Simulation summary

formula	space group	system	theory	result
BaScB2O6	R-3, no. 148	uniaxially strained by +1% along [1-100]	SevenNet-0 (machine-learned potential)	E_strained − E_unstrained 0.381 meV/atom; uniaxial tensile stress (negative in compression) 0.917 GPa
ordered Mg0.25Hg0.75Se	Pc, no. 7	+2% axial strain along [001] at fixed cross-section	GGA-PBEsol	E_strained − E_unstrained 2.476 meV/atom; uniaxial tensile stress (negative in compression) 1.443 GPa
B6PBi3Sb2	P3m1	+1.6% uniaxial strain along [1-100]	vdW-DF2	E_strained − E_unstrained 2.089 meV/atom; uniaxial tensile stress (negative in compression) 2.149 GPa
C4H9N	P21/c, no. 14	shear strain of +6.75% between the [100] and [010] directions	rVV10	E_strained − E_unstrained 0.681 meV/atom; shear stress σ_s 0.452 GPa